Q: What does r2SCAN+SOC give for Nb5WC2N4 (P3m1)?
A: The DOS within ~0.4 eV of E<sub>F</sub> is 0.280 states/eV per atom.

Q: What does rVV10 give for a neutral titanium antisite on the hafnium site (site 2 of 3) in TiHf<sub>3</sub>SSe<sub>7</sub> (P3m1, trigonal) (36-site supercell) (remark: doubtful: the average over energy may be far from the value at the Fermi level itself, and can even change the other way)?
A: The DOS within ~0.4 eV of E<sub>F</sub> is 0.245 states/eV per atom.

Task: estimate the GGA-PBEsol result for scandium substituting for tantalum (next to 8 Ta) in Mo<sub>5</sub>Ta<sub>7</sub> (Cmmm, orthorhombic) (1 out of 14).
Answer: DOS within ~0.4 eV of E<sub>F</sub> 0.860 states/eV per atom

Q: What does SOGGA give for rhodium substituting for iridium (site 1 of 2) in Co<sub>3</sub>Ir<sub>3</sub>WNb (Amm2, orthorhombic) (1 out of 12)?
A: The DOS within ~0.4 eV of E<sub>F</sub> is 0.757 states/eV per atom, the degree of spin polarisation around E<sub>F</sub> is -3.54 %, the net spin magnetic moment per cell is 4.096 Bohr magnetons and the largest local magnetic moment (spin contribution) is 0.516 Bohr magnetons.